Simulation summary

According to PBEsol, wurtzite indium(III) nitride (+2.4% uniaxial strain along [0001]) has a strain energy of 4.738 meV/atom and a uniaxial tensile stress (negative in compression) of 4.435 GPa.
According to PBEsol, KCdSb (P4/nmm) (-3% biaxial strain in the (001) plane) has a strain energy of 10.75 meV/atom and an average in-plane normal stress (+ tensile, − compressive) of -1.748 GPa.
At the PBEsol level, Mo5Cr2 (Fmmm) (+2% biaxial strain in the (001) plane, other dimensions held) (remark: doubtful) shows a strain energy of 20.70 meV/atom.
At the PBEsol level, Ru2GeSi (P21) (+1.6% uniaxial strain along [001], other dimensions held) shows a strain energy of 2.868 meV/atom and a uniaxial tensile stress (negative in compression) of 4.359 GPa.
According to rev-vdW-DF2, MoSSe (P6_3mc) (+2.4% biaxial strain in the (0001) plane, other dimensions held) has a strain energy of 16.17 meV/atom and an average in-plane normal stress (+ tensile, − compressive) of 5.290 GPa.
At the MACE-MPA-0+D3(BJ) (machine-learned potential) level, antiperovskite Ca3SnO (-1.5% biaxial strain in the (001) plane) shows a strain energy of 3.720 meV/atom and an average in-plane normal stress (+ tensile, − compressive) of -1.814 GPa.
At the PBEsol level, InGa5N6 (Cm) (-1.5% biaxial strain in the (001) plane, other dimensions held) shows a strain energy of 8.271 meV/atom and an average in-plane normal stress (+ tensile, − compressive) of -6.671 GPa.
According to PBE, Ba2ZrPbO6 (P4/mmm) (+3% biaxial strain in the (001) plane, other dimensions held) (remark: doubtful) has a strain energy of 23.63 meV/atom.
According to PET-MAD-S 1.6 (machine-learned potential), Ba2Bi2O2Se3 (C2/m) (-1.5% uniaxial strain along [010]) has a strain energy of 1.229 meV/atom and a uniaxial tensile stress (negative in compression) of -0.983 GPa.
At the PBEsol level, ordered AgInSe0.5Te1.5 (C2) (+2.4% biaxial strain in the (001) plane, other dimensions held) shows a strain energy of 10.15 meV/atom and an average in-plane normal stress (+ tensile, − compressive) of 2.202 GPa.
At the PBEsol level, K2AgGaCl6 (Fm-3m) (-0.5% biaxial strain in the (111) plane) shows a strain energy of 0.315 meV/atom and an average in-plane normal stress (+ tensile, − compressive) of -0.206 GPa.
At the GFN1-xTB (tight binding) level, a sheet of WS2 (+2% biaxial strain in its plane) shows a strain energy of 9.273 meV/atom and an avg. in-plane σ_2D (tension > 0) of 2.083 N/m.
At the PET-OMat-S+D3(BJ) (machine-learned potential) level, ordered W0.5Mo0.5S0.75Se1.25 (Cm) (+2% biaxial strain in the (100) plane) shows a strain energy of 10.69 meV/atom and an average in-plane normal stress (+ tensile, − compressive) of 4.392 GPa.
According to PBEsol, Al3P2As (C222) (+2.4% biaxial strain in the (001) plane, other dimensions held) has a strain energy of 13.10 meV/atom and an average in-plane normal stress (+ tensile, − compressive) of 3.983 GPa.
According to SevenNet-l3i5 (machine-learned potential), Ba2LaTaO6 (R-3) (+3% biaxial strain in the (0001) plane) has a strain energy of 18.83 meV/atom and an average in-plane normal stress (+ tensile, − compressive) of 5.976 GPa.
According to LDA, HfSiC2 (Cm) (-1% biaxial strain in the (001) plane) has a strain energy of 3.215 meV/atom and an average in-plane normal stress (+ tensile, − compressive) of -4.479 GPa.
At the PET-MAD-S 1.6+D3(BJ) (machine-learned potential) level, w-boron nitride (+1% uniaxial strain along [0001]) shows a strain energy of 1.907 meV/atom and a uniaxial tensile stress (negative in compression) of 10.15 GPa.
At the PET-MAD-S 1.6+D3(BJ) (machine-learned potential) level, BiSb3S2Te4 (Cm) (-0.8% uniaxial strain along [100]) shows a strain energy of 0.161 meV/atom and a uniaxial tensile stress (negative in compression) of -0.218 GPa.
According to PBE, BaAgAs (P6_3/mmc) (+0.75% uniaxial strain along [0001]) has a strain energy of 0.226 meV/atom and a uniaxial tensile stress (negative in compression) of 0.416 GPa.
According to PBE, tetragonal PbTiO3 (P4mm) (-1.2% biaxial strain in the (001) plane) (remark: doubtful: it relaxed to a cell whose proportions differ from the given one's by over 8%) has a strain energy of 2.114 meV/atom and an average in-plane normal stress (+ tensile, − compressive) of -2.019 GPa.
According to SevenNet-0 (machine-learned potential), a 2D form of ordered W0.5Mo0.5Se2 (+1.5% biaxial strain in its plane) has a strain energy of 5.849 meV/atom and an avg. in-plane σ_2D (tension > 0) of 1.903 N/m.
At the PET-MAD-S 1.6 (machine-learned potential) level, LaZr3Si4 (Pm) (-0.75% biaxial strain in the (001) plane) shows a strain energy of 1.316 meV/atom and an average in-plane normal stress (+ tensile, − compressive) of -1.493 GPa.
At the PBE level, TiV4Si3 (I4/mcm) (+1.2% biaxial strain in the (001) plane) shows a strain energy of 4.393 meV/atom and an average in-plane normal stress (+ tensile, − compressive) of 4.666 GPa.
According to LDA, ordered Ta0.5Nb0.5P (Pc) (-1.5% biaxial strain in the (001) plane) has a strain energy of 9.445 meV/atom and an average in-plane normal stress (+ tensile, − compressive) of -6.406 GPa.
According to PET-MAD-S 1.6 (machine-learned potential), In5Te3S2 (I4/mmm) (-3% uniaxial strain along [100]) has a strain energy of 4.320 meV/atom and a uniaxial tensile stress (negative in compression) of -1.671 GPa.
At the PBEsol level, ordered In0.5Ga0.5As (Cm) (+0.8% uniaxial strain along [010]) shows a strain energy of 0.370 meV/atom and a uniaxial tensile stress (negative in compression) of 0.638 GPa.
According to PBE, ordered SrHf0.5Ti0.5O3 (Amm2) (-2% uniaxial strain along [010]) has a strain energy of 3.902 meV/atom and a uniaxial tensile stress (negative in compression) of -4.505 GPa.
According to PET-OMat-S (machine-learned potential), hexagonal diamond Si (P63/mmc) (+0.5% uniaxial strain along [1-100]) has a strain energy of 0.285 meV/atom and a uniaxial tensile stress (negative in compression) of 0.864 GPa.
At the r2SCAN+rVV10 level, ordered SnSe0.5Te0.5 (P4/mmm) (+2.25% biaxial strain in the (100) plane) shows a strain energy of 8.561 meV/atom and an average in-plane normal stress (+ tensile, − compressive) of 1.939 GPa.
According to PET-OMAD-S (machine-learned potential), TiPdSi2 (P2_1/m) (+2.4% biaxial strain in the (100) plane, other dimensions held) has a strain energy of 14.96 meV/atom and an average in-plane normal stress (+ tensile, − compressive) of 6.529 GPa.
According to GFN1-xTB (tight binding), ordered Ge0.25Si0.75 (P2/m) (+1% uniaxial strain along [100], other dimensions held) has a strain energy of 1.113 meV/atom and a uniaxial tensile stress (negative in compression) of 1.573 GPa.
According to PBEsol, ordered Si0.5Ge2.5N4 (R-3m) (+2.25% shear strain between [11-20] and [1-100]) has a strain energy of 3.074 meV/atom and a τ_shear of 4.456 GPa.